DFT results

Ti5Si3 (P63/mcm), dissolved Cr, rich limits set by the pure elements or spontaneous vacancies, ignoring other compounds by RPBE on r²SCAN geometries (remark: the same calculation in r2SCAN missed its lab check) => Q (V_Ti mechanism, equilibrium, Ti-rich, from the most stable site) 5.52 eV, Q (V_Ti mechanism, equilibrium, Si-rich, from the most stable site) 4.32 eV